{"compound": "tetragonal Pd9HfY2", "space_group": "P4/mmm", "method": "DFT-r2SCAN", "average Bader volume of Y [Å^3]": 13.2, "average Bader volume of Hf [Å^3]": 12.5, "average Bader volume of Pd [Å^3]": 17.9}
{"compound": "hexagonal Al2Bi2Ag2S3Cl8", "space_group": "P-62c", "method": "r2SCAN+rVV10", "electron effective mass [m_e]": 0.59}
{"compound": "tetragonal Be2RaAs2", "space_group": "I4/mmm", "method": "r2SCAN shifted to the HSE06 gap", "n(E ⊥ c) at 589 nm": 3.24, "nc(589 nm)": 3.47}
{"compound": "Y2Rh6Si", "space_group": "Fm-3m", "method": "DFT-r2SCAN", "volume per atom [Å³/atom]": 16.4}
{"compound": "monoclinic C12H16CdK2N12O16", "space_group": "C2/m", "method": "r2SCAN+rVV10", "bulk modulus B0 [GPa]": 32}
{"compound": "Pd6AuBi", "space_group": "Fm-3m", "method": "DFT-r2SCAN", "average Bader volume of Pd [Å^3]": 15.8, "average Bader volume of Au [Å^3]": 17.9, "average Bader volume of Bi [Å^3]": 17.8}
{"compound": "tetragonal SnScLa2O", "space_group": "P4/mmm", "method": "DFT-r2SCAN", "average Bader volume of La [Å^3]": 24.5, "average Bader volume of Sc [Å^3]": 15.8, "average Bader volume of Sn [Å^3]": 40.4, "average Bader volume of O [Å^3]": 12.9}
{"compound": "orthorhombic PtNi2Cs2Se4", "space_group": "Fmmm", "method": "r2SCAN+rVV10", "valence-band separation Ev1 − Ev2 [eV]": 0.15}
{"compound": "monoclinic calcium hypophosphite", "space_group": "C2/c", "method": "r2SCAN+rVV10", "in-plane effective electron mass m*e,∥ [m_e]": 2.1, "me* (DOS) [m_e]": 3.1, "effective conduction band density of states (300 K) [cm⁻³]": 1.4e+20, "E_CB2 − E_CB1 [eV]": 0.14, "effective mass of holes [m_e]": 3.2, "in-plane effective mass of holes [m_e]": 5.0}
{"compound": "monoclinic C2H6S2", "space_group": "P2_1/c", "method": "DFT-HSE06", "calculated min. direct gap [eV]": 4.92, "calculated fundamental gap including spin–orbit effects [eV]": 4.88}
{"compound": "orthorhombic Pd6TiSc5", "space_group": "Immm", "method": "DFT-r2SCAN", "average Bader volume of Sc [Å^3]": 10.9, "average Bader volume of Ti [Å^3]": 10.5, "average Bader volume of Pd [Å^3]": 24.3}
{"compound": "rhombohedral TcBaLi3N3", "space_group": "R-3", "method": "DFT-r2SCAN", "dNN(Tc–N) [Å]": 1.87, "dNN(Li–N) [Å]": 2.09, "dNN(Ba–N) [Å]": 2.79}
{"compound": "cubic IrTa6Sb", "space_group": "Pm-3", "method": "DFT-r2SCAN", "volume per atom [Å³/atom]": 17.7}
{"compound": "tetragonal ordered Ta1.5Nb0.5Mn", "space_group": "P4/mmm", "method": "DFT-r2SCAN", "electron occupation of the 5d subshell per tantalum atom": 4.0, "occupied Ta 5d band centre relative to EF [eV]": -2.53, "electron occupation of the 4d subshell per niobium atom": 4.3, "occupied Nb 4d band centre relative to EF [eV]": -2.09, "electron occupation of the 3d subshell per manganese atom": 5.9, "occupied Mn 3d band centre relative to EF [eV]": -1.89}
{"compound": "rhombohedral ordered La2ZnIn0.5Al0.5", "space_group": "R-3m", "method": "DFT-r2SCAN", "product of resistivity and electron mean free path along the least favourable axis [×10⁻¹⁶ Ω m²]": 35.7}
{"compound": "YbZn2Sb2", "space_group": "P-3m1", "method": "r2SCAN+rVV10", "calculated bandgap energy [eV]": 0.00}
{"compound": "Ca2EuCu2O4Cl2", "space_group": "I4/mmm", "method": "r2SCAN+U", "plasma frequency ωp [eV]": 1.53, "√⟨v_F²⟩ [×10⁵ m/s]": 1.24, "product of resistivity and mean free path [×10⁻¹⁶ Ω m²]": 66.9, "minimum plasma energy ħω_p [eV]": 0.07, "ωp,max [eV]": 1.87, "resistivity–mean free path product along the best axis [×10⁻¹⁶ Ω m²]": 44.9}
{"compound": "hexagonal PtSc6Sb2", "space_group": "P-62m", "method": "DFT-r2SCAN", "d ln μ/d ln V of the magnetic moment μ": 0.51, "bulk modulus of elasticity [GPa]": 81.9}
{"compound": "triclinic ThAg2RbCl8", "space_group": "P-1", "method": "DFT-HSE06", "calculated bandgap energy [eV]": 0.44}
{"compound": "monoclinic C9H20N2O4", "space_group": "P2_1", "method": "r2SCAN+rVV10", "me* (DOS) [m_e]": 4.1, "effective conduction band density of states (300 K) [cm⁻³]": 2.1e+20, "E_CB2 − E_CB1 [eV]": 0.04, "effective mass of holes [m_e]": 11, "valence-band density-of-states effective mass [m_e]": 13, "valence band effective density of states Nv at 300 K [cm⁻³]": 1.1e+21}
{"compound": "orthorhombic CoZrHf", "space_group": "Ima2", "method": "DFT-r2SCAN", "net magnetization [μB/atom]": 0.00}
{"compound": "rhombohedral Sn4AuRh2", "space_group": "R-3m", "method": "DFT-r2SCAN", "product of resistivity and electron mean free path along the least favourable axis [×10⁻¹⁶ Ω m²]": 24.4}
{"compound": "rhombohedral MgPoB2O6", "space_group": "R-3", "method": "DFT-r2SCAN", "calculated bandgap energy [eV]": 4.32}
{"compound": "La2TiIr4Ga3", "space_group": "P-4m2", "method": "DFT-r2SCAN", "electron occupation of the 5d subshell per lanthanum atom": 2.0, "occupied La 5d band centre relative to EF [eV]": -2.86, "electron occupation of the 4f subshell per lanthanum atom": 0.2, "occupied La 4f band centre relative to EF [eV]": -2.04, "electron occupation of the 3d subshell per titanium atom": 2.7, "occupied Ti 3d band centre relative to EF [eV]": -2.31}
{"compound": "VFeIrPt", "space_group": "Pmmm", "method": "DFT-r2SCAN", "stiffness matrix element C44 [GPa]": 210, "stiffness matrix element C55 [GPa]": 171, "stiffness matrix element C66 [GPa]": 154}
{"compound": "cubic Sn6Pd6Ca5", "space_group": "Im-3m", "method": "DFT-r2SCAN", "electron occupation of the 4d subshell per palladium atom": 9.4, "occupied Pd 4d band centre relative to EF [eV]": -3.05, "electron occupation of the 5s subshell per tin atom": 1.5, "occupied Sn 5s band centre relative to EF [eV]": -7.44, "electron occupation of the 5p subshell per tin atom": 3.3, "occupied Sn 5p band centre relative to EF [eV]": -2.51}
{"compound": "rhombohedral USr3S6", "space_group": "R-3c", "method": "r2SCAN+SOC", "spin splitting of the valence band [meV]": 0.00, "α (VB spin splitting) [eV Å]": 0.00, "energy separation of the spin-split conduction bands [meV]": 0.00, "conduction-band spin-splitting constant α [eV Å]": 0.00}
{"compound": "monoclinic ZnSrRbBr5", "space_group": "C2/c", "method": "r2SCAN+rVV10", "valence-band separation Ev1 − Ev2 [eV]": 0.01}
{"compound": "monoclinic thorium selenite", "space_group": "P2_1/c", "method": "r2SCAN+SOC", "spin splitting of the valence band [meV]": 0.00, "α (VB spin splitting) [eV Å]": 0.00, "energy separation of the spin-split conduction bands [meV]": 0.00, "conduction-band spin-splitting constant α [eV Å]": 0.00}
{"compound": "trigonal NiMo2VP4", "space_group": "P-3m1", "method": "DFT-r2SCAN", "product of resistivity and electron mean free path along the least favourable axis [×10⁻¹⁶ Ω m²]": 66.8}
{"compound": "ZrRhCuSn", "space_group": "F-43m", "method": "DFT-r2SCAN", "electron occupation of the 5s subshell per tin atom": 1.3, "occupied Sn 5s band centre relative to EF [eV]": -8.61, "electron occupation of the 5p subshell per tin atom": 3.1, "occupied Sn 5p band centre relative to EF [eV]": -3.70}
{"compound": "tetragonal Ca3Mn2Ge3O12 garnet", "method": "DFT-HSE06", "calculated min. direct gap [eV]": 2.87}